First-principles data

1. SiSe$_{2}$ (I-42d), (001) in-plane biaxial strain of +3.6%: OFR2 strain energy E$_{s}$ 3.708 meV atom⁻¹, average of the two in-plane principal stresses (tension taken as positive) 0.720 GPa
2. 3R-InCuO$_{2}$, uniaxial strain ∥ [11-20]: -1.5%: HSE06 hybrid DFT cell parameter along the c axis 17.40 angstrom, mass density 6.416 g/cm^3, mean nearest-neighbor separation 1.922 angstrom, minimum first-shell distance around Cu 1.839 angstrom, first-shell Cu bond distance (max.) 1.839 angstrom, mean ε$_{trans}$ 0.386 % [measured: unstrained InCuO2 (delafossite, R-3m): a = 3.292, c = 17.388 Å]
3. Ir$_{4}$YLa (F-43m): mBEEF (remark: doubtful: it includes the strain energy of another functional's geometry) formation energy from the elements -0.78 eV atom⁻¹
4. Hg$_{2}$Sn$_{2}$STe$_{2}$Se (Pm): vdW-DF2 (remark: doubtful: it relaxed to a cell whose proportions differ from the given one's by over 8%) mean atomic volume 33.2 Å³/atom